Calculated properties

Calculations on the reaction AlH(N(CH3)2)2* → AlH(N(CH3)2)* + N(CH3)2* on Al-terminated θ-CuAl2(001) with rev-vdW-DF2 yield an Al-N separation at the saddle point for the dissociating bond of 3.51 Å, a magnitude of the imaginary vibrational wavenumber at the saddle point, slab kept rigid of 59 cm⁻¹, a net Bader charge on the adsorbate in the activated complex of -0.68 e and a ΔE_ZPE‡ for the forward reaction of -0.07 eV.

With rev-vdW-DF2, we obtain for the N,N'-dimethylacetamidinate detachment step Al(N(CH3)2)2(Me-amd)(ad) → Al(N(CH3)2)2(ad) + Me-amd(ad) on the Al/Co-terminated (110) facet of CoAl (Me-amd: N,N'-dimethylacetamidinate) (remark: the program warned about an electronic state) an Al-N separation at the saddle point for the dissociating bond of 2.64 Å, a magnitude of the imaginary vibrational wavenumber at the saddle point, slab kept rigid of 79 cm⁻¹, a net Bader charge on the adsorbate in the activated complex of -0.16 e and a ΔE_ZPE‡ for the forward reaction of -0.02 eV.

With rev-vdW-DF2, we obtain for the reaction Al(dmap)(CH3)2* → Al(CH3)2* + dmap* on Al/Ni-terminated NiAl(110) (dmap: 1-dimethylamino-2-propoxide) (remark: DFT didn't follow the whole path) an Al-N separation at the saddle point for the dissociating bond of 4.07 Å, a magnitude of the imaginary vibrational wavenumber at the saddle point, slab kept rigid of 67 cm⁻¹, a net Bader charge on the adsorbate in the activated complex of -0.39 e and a ΔE_ZPE‡ for the forward reaction of -0.05 eV.

With rev-vdW-DF2, we obtain for the reaction Al(CH3CH(CH2)CH3)(N(CH3)2)* → Al(CH3CH(CH2)CH3)* + N(CH3)2* on Al/Sc-terminated Al3Sc(111) an Al-N separation at the saddle point for the dissociating bond of 3.12 Å, a magnitude of the imaginary vibrational wavenumber at the saddle point, slab kept rigid of 56 cm⁻¹ and a ΔE_ZPE‡ for the forward reaction of -0.04 eV.